Calculated properties

HSE predicts that Ni5CoPd3Pt (space group Pmm2) (remark: doubtful: the cell isn't fully relaxed) has a density of states within about 0.2 eV of the Fermi energy of 0.319 states/eV per atom, a DOS spin polarization near E<sub>F</sub> of -41.24 % and a maximum local spin moment of 2.238 μB.